Crystal	Symmetry	Case	Functional	Remark	Result
bare Mo(110) surface	-	surface Mo atom (bonded to 10 Mo, and to O and C of the adsorbate; level with the adsorbate-free surface's top heavy atom; one of 3 alike) beside intact adsorbed tricarbonyl(2,3-dimethylbutadiene)ruthenium, θ = 0.89 nm⁻²	r2SCAN on r2SCAN+rVV10 geometries	at best metastable, as a reacted form is lower	ground-state q_Bader(Mo) 0.30 e; Mo Bader charge (core-hole state, incl. hole charge) -0.15 e; initial-state Mo 3d5/2 CLS range over like atoms (max − min) 0.08 eV
gas-phase ion-pair formation e⁻ + WCp(CO)2 → WCp(CO)⁻ + CO⁺ + e⁻	-	-	B2GP-PLYP-D3(BJ)//ωB97X-D3(BJ)	not checked against measurements; a ground state's spin is unsure	thermochemical threshold at 0 K 15.31 eV
non-crystalline In-Zn oxide of metal composition In:Zn = 1:5	-	O atom (bonded to 1 In and 3 Zn; 3.03 Å from the defect) at an O vacancy holding one H (charge +1; as H on metal; the missing O was bonded to 1 In and 4 Zn; nearest metals Zn at 1.8 Å, Zn at 2.2 Å, In at 2.2 Å, Zn at 2.6 Å and Zn at 2.7 Å)	r2SCAN meta-GGA	such values missed their lab check; a learned potential made the glass	¹⁷O quadrupole coupling constant (C_Q) 1.89 MHz; asymmetry η_Q of the quadrupole coupling tensor 0.80
β-MoB	Cmcm	-	DFT (PBEsol)	not checked against measurements	electron-phonon mass enhancement parameter λ 0.559; transport e-ph coupling strength in the a direction, λ_tr,a 0.587; λ_tr (∥ b) 0.551; transport electron-phonon coupling strength λ_tr for current along c 0.605; logarithmically averaged phonon energy ħω_log 30.0 meV
HBr adsorbed on Si(111), with one H on each top Si atom	-	coverage 0.87 per nm², intact	RPBE-D3//r2SCAN+rVV10	not checked against measurements	binding energy to the surface (negative if bound) -0.15 eV
monoclinic (P21/c) Hf0.5Zr0.5O2 with Zn on 3.12% of the cation sites and compensating vacancies on 1.56% of the O sites	-	clamped to the polar phase's (111) plane at -2% biaxial strain, in its own lowest orientation, one quasi-random Zr16Hf15ZnO63 cell	r2SCAN+rVV10	not checked against measurements; the monoclinic phase is strongly distorted	pseudocubic lattice parameter, shortest axis 5.043 angstrom; intermediate-length cell edge in the pseudocubic setting 5.149 angstrom; largest pseudocubic lattice parameter 5.336 angstrom
CH3CHO adsorbed on the Cu(111) surface	-	-	rev-vdW-DF2	this method missed its lab check	ΔE_ads (negative for stable adsorption) -0.36 eV; E_f [CH4(g)/H2O(g)/H2(g) reference] 2.19 eV
TaBr5* + SiH3* -> TaBr4* + SiH3Br* on Si-terminated TaSi2 (10-12)	-	-	harmonic transition-state theory on RPBE//rev-vdW-DF2	a lower path, on which other bonds change too, may exist; the barrier may be far too high, as the path may not begin at the reactant's lowest pose; only an estimate, as no saddle converged	log10(k_f/s⁻¹) at 200 °C, per site at unit coverages -2.7; log10(k_f/s⁻¹) at 300 °C, per site at unit coverages 0.0; log10(k_f/s⁻¹) at 400 °C, per site at unit coverages 2.0; log10 of the site-normalized backward rate constant in s⁻¹ at unit coverages, 300 °C -1.9
amorphous InGaZnO4 quenched at 3 K/ps	-	Zn atom (bonded to 4 O; 3.81 Å from the defect) at an O vacancy (charge 0; the missing O was bonded to 1 In, 1 Ga and 2 Zn; nearest metals Zn at 1.4 Å, Zn at 1.7 Å, In at 2.3 Å, Ga at 2.7 Å and Ga at 3.1 Å)	r2SCAN meta-GGA	not checked against measurements; a learned potential made the glass; includes a lasting rearrangement of the glass; with the core hole its sign may differ	initial-state Zn 1s core-level binding energy shift relative to the Zn average in the defect-free film 0.06 eV; initial-state ΔBE(Zn 1s) vs. the same atom without the defect 0.00 eV
pristine Ru(0001)	-	reaction Hf(NMe2)4 → C8H23HfN4* + H* (by C-H scission; Hf(NMe2)4 = tetrakis(dimethylamido)hafnium) at a full inhibitor layer of bis(dimethylamino)dimethylsilane (bound by SiMe2(NMe2)2 → SiC6H17N2* + ½ H2; 1.9 per nm²), in-plane cell area 1.57 nm²	r2SCAN+rVV10	not checked against measurements; the inhibitors move aside, over an unknown barrier	apparent activation energy relative to the separated reactants 0.43 eV; reaction barrier from the adsorbed state 1.17 eV; TS energy on the inhibited surface relative to that on the uninhibited surface, each at its best site 4.01 eV; reaction energy to the adsorbed products, relative to the separated reactants -0.20 eV
baddeleyite-type hafnium oxide	-	pair made of a tin dopant on a hafnium site and a nitrogen interstitial, net charge -3, at the O lattice position having 3 Hf atoms 2.04 to 2.14 Å away	r2SCAN meta-GGA	-	average net Bader charge of 2 oxygen atoms at a distance of 3.7 Å from the defect centre -1.35 e; net atomic charge from Bader analysis for one Hf atom 3.8 Å from the center of the defect 2.64 e; net atomic charge from Bader analysis for one O atom 4.1 Å from the center of the defect -1.35 e; net atomic charge from Bader analysis for one O atom 5.9 Å from the center of the defect -1.35 e
gaseous S2F2	-	name: disulfur difluoride	ωB97X-D3(BJ)	-	harmonic vibrational frequency of mode 1 of 6 (ascending order) 188 cm-1; harmonic vibrational frequency of mode 2 of 6 (ascending order) 301 cm-1; harmonic vibrational frequency of mode 3 of 6 (ascending order) 335 cm-1; harmonic vibrational frequency of mode 4 of 6 (ascending order) 635 cm-1; harmonic vibrational frequency of mode 5 of 6 (ascending order) 730 cm-1; harmonic vibrational frequency of mode 6 of 6 (ascending order) 768 cm-1